r2SCAN+rVV10 gives the reaction Si-O + NH3 → Si-NH2 + H-O of one molecule with one Si-O bond in borophosphosilicate glass (BPSG) with 3 B and 2 P atoms per 14 Si atoms (Si28B6P4O75 cell) (one 1.66 Å bond chosen for a low-energy saddle point, first coordination shell 4 O around the attacked Si and 1 P + 1 Si around the leaving O, whose bond angle is 123°) (remark: barely checked against measurements; the glass is a bond-switching model; other bonds change too; probably about 0.2 eV too low, to judge by coupled cluster on molecules; includes a lasting rearrangement of the glass) a transition-state energy (relative to the free gas and the empty glass) of 0.18 eV.